Calculated properties

Calculations on Sc3NiSn2 [Pnma, No. 62] with r2SCAN yield a states at the Fermi level of 0.40 per eV per atom.
Calculations on AgAu5Al [P4/mmm] with r2SCAN yield a states at the Fermi level of 0.26 per eV per atom.
Calculations on Zr6C2O [Pnnm] with r2SCAN yield a states at the Fermi level of 0.68 per eV per atom.
With r²SCAN+rVV10, we obtain for Y4S3 [R-3m, No. 166] a states at the Fermi level of 0.36 per eV per atom.
Calculations on Sb8Te9 [R-3m, No. 166] with r²SCAN+rVV10 yield a states at the Fermi level of 0.011 per eV per atom.
Calculations on LaPd4Si12 [Im-3, No. 204] with r2SCAN yield a states at the Fermi level of 0.51 per eV per atom.
Calculations on Nb9Mn2Ge8 [Pnma] with r2SCAN yield a states at the Fermi level of 0.44 per eV per atom.
Calculations on ZrCu2P2 [Cmcm, No. 63] with r2SCAN yield a states at the Fermi level of 0.26 per eV per atom.
Calculations on Sr2Pd4PtGe3 [P-4m2, No. 115] with r2SCAN yield a states at the Fermi level of 0.57 per eV per atom.
With r2SCAN, we obtain for LaMg2PtGe [I4mm, No. 107] a states at the Fermi level of 0.35 per eV per atom.
With r2SCAN, we obtain for NbPd12Cu3 [P4/mmm, No. 123] a states at the Fermi level of 0.79 per eV per atom.
With r2SCAN, we obtain for Y6Al2Sb [Immm, No. 71] a states at the Fermi level of 0.67 per eV per atom.